Calculated properties

α-cristobalite SiO2(101) surface with 4.9 single silanol groups per nm², surface O atom (bonded to Si, and to Si of the adsorbate; 0.4 Å below the adsorbate-free surface's top heavy atom) beside the adsorbed product of the step O-Si(nPr)(OMe)2* + H2O → O-Si(nPr)(OH)(OMe)* + MeOH (earlier: Si(nPr)(OMe)3 binds at O-H and loses OMe as MeOH), coverage 0.61 per nm² / r2SCAN+rVV10 (remark: the product may have lower forms) / bond length O-Si 1.61 Å / bond length O-Si (to the adsorbate) 1.63 Å
3C polytype of SiC (F-43m) with antimony substituting for 6.25% of the carbon at a dopant density of 3.0×10²¹ cm⁻³, periodic array of neutral dopants, at the undoped r2SCAN lattice, no spin-orbit coupling / r²SCAN (remark: not checked against measurements) / number of free electrons per dopant 1